r²SCAN gives the CoNi4Pd3 (100) surface in I4/mmm (3.7 Å thick film) a magnetic moment of 0.82 μB/atom.
HISS predicts that the (010) surface of La2Mn2CGe2 in C2/m (8.2 Å film) has a magnetic moment of 1.14 μB/atom.
MS-B86bl gives the Al4Cu2Fe (0001) surface in R-3m (6.6 Å thick film) a magnetic moment of 0.12 μB/atom.
HSE06 gives As2MnPdSr in I-4m2 a magnetic moment of 0.81 μB/atom.
PBEsol gives the (110) surface of TaNbCrRu in P4mm (6.6 Å film) a magnetic moment of 0.24 μB/atom.
PBEsol predicts that the Co3Mn (100) surface in I4/mmm (5.2 Å thick film) has a magnetic moment of 1.95 μB/atom.
LDA gives MoSe6VW in Cm a magnetic moment of 0.00 μB/atom.
HSEsol gives the BrEu2P (10-10) surface in R-3m (3.6 Å thick film) a magnetic moment of 3.49 μB/atom.